Computed values

r2SCAN meta-GGA gives ordered Cd0.8Hg0.2O (space group C2/m, monoclinic) ((001) plane strained biaxially by +2.4%) a longest distance from Hg to its first shell of neighbours of 2.519 Å and a strain normal to the (001) plane of -2.592 %. r2SCAN+rVV10 gives NiPt5Rh4 (space group P3m1, trigonal) a density of states within about 0.2 eV of the Fermi level of 1.173 states/eV per atom, a spin polarisation near the Fermi level of -11.85 % and a largest spin moment on one atom of 1.322 μB. rev-vdW-DF2 predicts that CaCl4Sn (space group C2/m, monoclinic) has a shear modulus (Hill average) of 9.05 GPa, a Young's modulus (Hill average) of 23.23 GPa and a Poisson's ratio (Hill average) of 0.283. DFT (PBEsol) predicts that AlGa2N3Ti6 (space group C2/m, monoclinic) has a lowest optical phonon at the zone centre (negative if imaginary) of 124.4 cm⁻¹. MACE-MPA-0 (machine-learned potential) predicts that Cu2HfZn (space group P4/mmm, tetragonal) has an elastic constant C44 of 58.62 GPa, a Poisson's ratio (Hill average) of 0.355, a longitudinal speed of sound in a polycrystal of 3.557 km/s, a transverse speed of sound in a polycrystal of 1.684 km/s and an elastic Debye temperature of 228.1 K. DFT-LDA gives Au2Sb3 (space group P6_3/mmc, hexagonal) (in the unit cell of Au2Bi3) a density of states within about 0.2 eV of the Fermi level of 0.520 states/eV per atom. MACE-MPA-0 (machine-learned potential) gives Pt2RuNiSi4 (space group Pm) (remark: without LO-TO splitting) a highest zone-center phonon of 404 cm-1. PET-MAD-S 1.6 (machine-learned potential) gives AgHg2InSe4 (space group P1) a shear modulus (Hill average) of 11.37 GPa, a Young's modulus (Hill average) of 31.45 GPa, a highest zone-centre vibration of the computed cell of 208.4 cm⁻¹, an energy relative to the I-42m order of 5.247 meV/atom, a Poisson's ratio (Hill average) of 0.382 and a longitudinal speed of sound in a polycrystal of 2.972 km/s.